Computed values

crystal, symmetry, system, theory, remark, result
hexagonal GaTe, P63/mmc, electrons, r2SCAN + spin-orbit coupling, "The undoped crystal's own electrons and holes change the coefficient by 10 μV/K or more up to 10¹⁸ per cm³ at 600 K and up to 10¹⁹ at 900 K, and the second set's often at heavier doping and lower temperature too. Those values hang on the gap, and on giving electrons and holes the same relaxation time. r2SCAN usually makes a gap too narrow. HSE06 gives these bands a gap of 0.78 eV", thermopower S with 1e+18 carriers/cm³ at 900 K -137 μV/K; thermopower S with 1e+19 carriers/cm³ at 900 K -327 μV/K; thermopower S with 1e+20 carriers/cm³ at 900 K -189 μV/K; thermopower S with 1e+21 carriers/cm³ at 900 K -62 μV/K
Sb2Te3 (diantimony tritelluride), C2/m, electron transport, HSE06 + spin-orbit coupling, -, thermopower S with 1e+18 carriers/cm³ at 900 K -81 μV/K; thermopower S with 1e+19 carriers/cm³ at 900 K -240 μV/K; thermopower S with 1e+20 carriers/cm³ at 900 K -176 μV/K; thermopower S with 1e+21 carriers/cm³ at 900 K -61 μV/K
Sr3BN3, P4/mmm, electron transport, HSE06 + spin-orbit coupling, -, thermopower S with 1e+18 carriers/cm³ at 900 K -505 μV/K; thermopower S with 1e+19 carriers/cm³ at 900 K -310 μV/K; thermopower S with 1e+20 carriers/cm³ at 900 K -136 μV/K
LaHO, P4/nmm, electrons, HSE06 + spin-orbit coupling, -, thermopower S with 1e+18 carriers/cm³ at 900 K -584 μV/K; thermopower S with 1e+19 carriers/cm³ at 900 K -388 μV/K; thermopower S with 1e+20 carriers/cm³ at 900 K -204 μV/K; thermopower S with 1e+21 carriers/cm³ at 900 K -97 μV/K
SnSr2F8, C2/m, p-type carriers, HSE06 + spin-orbit coupling, -, thermopower S with 1e+18 carriers/cm³ at 900 K 814 μV/K; thermopower S with 1e+19 carriers/cm³ at 900 K 615 μV/K; thermopower S with 1e+20 carriers/cm³ at 900 K 417 μV/K; thermopower S with 1e+21 carriers/cm³ at 900 K 220 μV/K
MgPSe2S, C2/m, p-type carriers, HSE06 + spin-orbit coupling, -, thermopower S with 1e+18 carriers/cm³ at 900 K 702 μV/K; thermopower S with 1e+19 carriers/cm³ at 900 K 503 μV/K; thermopower S with 1e+20 carriers/cm³ at 900 K 306 μV/K; thermopower S with 1e+21 carriers/cm³ at 900 K 120 μV/K
IrSbSe, Pca21, p-type carriers, r2SCAN + spin-orbit coupling, "The undoped crystal's own electrons and holes change the coefficient by 10 μV/K or more up to 10¹⁸ per cm³ at 900 K, and the second set's often at heavier doping and lower temperature too. Those values hang on the gap, and on giving electrons and holes the same relaxation time. r2SCAN usually makes a gap too narrow. HSE06 gives these bands a gap of 1.55 eV", thermopower S with 1e+18 carriers/cm³ at 900 K 647 μV/K; thermopower S with 1e+19 carriers/cm³ at 900 K 571 μV/K; thermopower S with 1e+20 carriers/cm³ at 900 K 375 μV/K; thermopower S with 1e+21 carriers/cm³ at 900 K 182 μV/K
Y6TeO12, R-3, p-type carriers, r2SCAN + spin-orbit coupling, -, thermopower S with 1e+18 carriers/cm³ at 900 K 850 μV/K; thermopower S with 1e+19 carriers/cm³ at 900 K 651 μV/K; thermopower S with 1e+20 carriers/cm³ at 900 K 453 μV/K; thermopower S with 1e+21 carriers/cm³ at 900 K 253 μV/K
Cu2HgSnS4, I-42m, electrons, HSE06 + spin-orbit coupling, -, thermopower S with 1e+18 carriers/cm³ at 900 K -338 μV/K; thermopower S with 1e+19 carriers/cm³ at 900 K -195 μV/K; thermopower S with 1e+20 carriers/cm³ at 900 K -79 μV/K
CuY3GeS7, P63, electron transport, HSE06 + spin-orbit coupling, -, thermopower S with 1e+18 carriers/cm³ at 900 K -718 μV/K; thermopower S with 1e+19 carriers/cm³ at 900 K -520 μV/K; thermopower S with 1e+20 carriers/cm³ at 900 K -323 μV/K; thermopower S with 1e+21 carriers/cm³ at 900 K -129 μV/K
InAsS4, I-4, p-type carriers, HSE06 + spin-orbit coupling, -, thermopower S with 1e+18 carriers/cm³ at 900 K 803 μV/K; thermopower S with 1e+19 carriers/cm³ at 900 K 605 μV/K; thermopower S with 1e+20 carriers/cm³ at 900 K 408 μV/K; thermopower S with 1e+21 carriers/cm³ at 900 K 218 μV/K
PbZrO3 (lead(II) zirconate), Imma, electron transport, HSE06 + spin-orbit coupling, -, thermopower S with 1e+18 carriers/cm³ at 900 K -511 μV/K; thermopower S with 1e+19 carriers/cm³ at 900 K -315 μV/K; thermopower S with 1e+20 carriers/cm³ at 900 K -139 μV/K